Simulation summary

rhombohedral Ti3Ru4Cu intermetallic (R-3m), lattice fixed to that of Ti3Ru4Al by PBEsol => density of electronic states g(E) within roughly 0.2 eV on either side of the Fermi level 0.705 states/eV per atom